DFT results

- H-covered Ge(111) surface, apart from the reacting sites, reaction F* + H* → HF(g) (recombinative desorption) at two neighbouring top atoms (Ge-F and Sn-H), in-plane supercell area 1.25 nm²: r2SCAN+rVV10 d(F–H) at the TS (bond formed) 1.24 Å, R(Sn-H) in the transition-state geometry, bond broken 2.00 Å, R(Ge-F) in the transition-state geometry, bond broken 1.99 Å, ν_i(TS), lower bound 1045 cm-1